Bi₂In₆Pt [P6̄2m] by r2SCAN+rVV10 => field gradient Vzz (Bi) -14.1 ×10²¹ V/m², field gradient's asymmetry (Bi) 0.00, quadrupole coupling size (Bi) 144 MHz, highest NQR line (Bi) 24.0 MHz
RbMnUTe3 [P21/m] by r2SCAN+rVV10 => field gradient Vzz (Rb) -1.42 ×10²¹ V/m², field gradient's asymmetry (Rb) 0.42, quadrupole coupling size (Rb) 4.58 MHz, highest NQR line (Rb) 2.36 MHz, field gradient Vzz (Mn) -1.83 ×10²¹ V/m², field gradient's asymmetry (Mn) 0.49
BiP [C2/m] by r2SCAN+rVV10 => field gradient Vzz (Bi) 16.3 ×10²¹ V/m², field gradient's asymmetry (Bi) 0.48, quadrupole coupling size (Bi) 167 MHz, highest NQR line (Bi) 27.3 MHz, field gradient Vzz (P) -5.84 ×10²¹ V/m², field gradient's asymmetry (P) 0.36
CaIrIn [P-62m] by r2SCAN => field gradient Vzz (Ca) -1.18 ×10²¹ V/m², field gradient's asymmetry (Ca) 0.65, quadrupole coupling size (Ca) 1.17 MHz, highest NQR line (Ca) 0.239 MHz, field gradient Vzz (In) -2.47 ×10²¹ V/m², field gradient's asymmetry (In) 0.31